Calculated properties

Pt2GeSi (Pmn21), (100) surface, 5.5 Å film by PBEsol => work function φ 4.8 eV
2H-AgCoO$_2$ (P6$_3$/mmc), (11$\bar{2}$0) face, 4.3 Å thick film by LDA => work function φ 4.9 eV
Ti$_2$CN (R$\bar{3}$m), (10$\bar{1}$0) face, 4.4 Å thick film by r2SCAN+rVV10 => work function φ 4.4 eV
PtSb (platinum antimonide), (10$\bar{1}$0) thin film, ~11 Å thick, outermost Sb replaced by Sn by PBE => work function φ 4.4 eV
TiNbO$_4$ (titanium niobium oxide), (100) thin film, approximately 10 Å in thickness, {110}-oriented in the parent tetragonal frame, sulfur in place of the outermost oxygen by PBE => work function φ 5.3 eV
ordered MoSi$_{0.5}$Ge$_{0.5}$ (P2$_1$), (100) face, 9.9 Å thick film by PBE => work function φ 4.3 eV
ordered SnTe$_{1.5}$Se$_{0.5}$, nanosheet by PBEsol => work function φ 5.1 eV
GaAl (R-3m), (10-10) surface, 5.0 Å film by PBEsol => work function φ 4.2 eV
MoRu (P-6m2), (11-20) surface, 5.5 Å film by PBEsol => work function φ 4.4 eV
ZrTi$_2$N$_3$ (zirconium titanium nitride) (Immm), (010) face, 8.8 Å thick film by PBE => work function φ 2.6 eV
intermetallic NbMo$_5$ (Cmmm), (010) face, 8.9 Å thick film by PBEsol => work function φ 4.6 eV
intermetallic CoNi$_2$Cu$_2$ (I4/mmm), (110) face, 5.2 Å thick film by PBEsol => work function φ 4.9 eV
intermetallic Co$_2$Cu (P2/m), (001) face, 12.1 Å thick film by PBEsol => work function φ 5.1 eV
LuH$_2$ (lutetium hydride), (111) thin film, ~14 Å thick, outermost H replaced by I by PBE => work function φ 3.5 eV
PdNiSi (Amm2), (010) surface, 5.6 Å film by r2SCAN => work function φ 4.8 eV
TaAl, (110) film, about 12 Å thick ({100} on the underlying cubic axes), with In for the outermost Al by PBE => work function φ 4.0 eV
Rh, (110) thin film, ~8 Å thick by rev-vdW-DF2 => work function φ 4.8 eV
Mg2Pb (P-3m1), (10-10) surface, 14.7 Å film by r2SCAN => work function φ 3.7 eV
intermetallic NiAuCu$_2$In$_2$ (P3m1), (11$\bar{2}$0) face, 6.6 Å thick film by r2SCAN => work function φ 4.6 eV
PtSe$_2$ (platinum selenide), In substituting for Pt (InPt) in a sheet, x_In = 25% by r2SCAN => work function φ 5.8 eV
Cu$_2$As (copper arsenide) (P4/nmm), (001) face, 11.9 Å thick film by PBEsol+D3(BJ) => work function φ 4.8 eV
ordered W$_{0.5}$Mo$_{0.5}$ (Cmmm), (100) face, 6.3 Å thick film by PBE => work function φ 3.4 eV
Ba2GeSi (Amm2), (010) surface, 10.0 Å film by AM05 => work function φ 1.1 eV
intermetallic Hf$_2$VRh (P4/mmm), (110) face, 4.5 Å thick film by PBE => work function φ 3.9 eV
intermetallic ScAg$_2$, (001) thin film, ~14 Å thick, outermost Ag replaced by Au by PBE => work function φ 4.8 eV
intermetallic Ta$_2$W$_2$Mo (Cm), (010) face, 4.5 Å thick film by PBEsol => work function φ 4.7 eV
intermetallic Au$_3$AgIn (P3m1), (11$\bar{2}$0) face, 9.2 Å thick film by PBEsol => work function φ 4.7 eV
NbSiC$_2$ (P6$_3$mc), (11$\bar{2}$0) face, 8.0 Å thick film by r2SCAN => work function φ 3.8 eV
Si3GeC2 (Cc), (010) surface, 5.1 Å film by PBEsol => work function φ 5.1 eV
WGeSi (I4mm), (100) face, 4.9 Å thick film by revPBE => work function φ 4.7 eV
pyrite-type NiS$_2$ (Pa$\bar{3}$), (001) face, 11.0 Å thick film by r2SCAN => work function φ 5.0 eV
CuSnO$_2$ (copper tin oxide) (P4mm), nanosheet, number of layers: 1 by rev-vdW-DF2 => work function φ 5.2 eV